Simulation summary

MgHg2S3 (space group Imm2), (010) surface, 18.4 Å film; optB86b-vdW (remark: doubtful: it includes the strain energy of another functional's geometry); surface energy per unit area: 0.38 J/m2
ZrIrCoZn (space group F-43m), (110) surface, 10.8 Å film; GGA-PBEsol; surface energy per unit area: 2.13 J/m2
KNO2 (010) surface (space group P2_1/c, #14), 4.8 Å thick film; r²SCAN; surface energy per unit area: 0.24 J/m2
InGaNAs (space group R3m), (11-20) surface, 9.3 Å film; DFT-LDA (remark: doubtful: it includes the strain energy of another functional's geometry); surface energy per unit area: 0.37 J/m2